amorphous HfO2 with 6.7×10¹⁴ OH/cm², reaction SiMe3(NHSiMe3) → SiMe3* + NHSiMe3* (with one of the surface's OH pulled off it and onto the Si, so that the unit has no bond to the surface; SiMe3(NHSiMe3) = hexamethyldisilazane), 1.19 nm² surface unit cell
functional: r2SCAN+rVV10
remark: one patch of a glass that a learned potential made
qB(reacting Hf, TS) from Bader charge analysis: 2.73 e
qB(reacting O, TS) from Bader charge analysis: -1.43 e
qB(reacting Si, TS) from Bader charge analysis: 2.97 e
qB(reacting N, TS) from Bader charge analysis: -1.78 e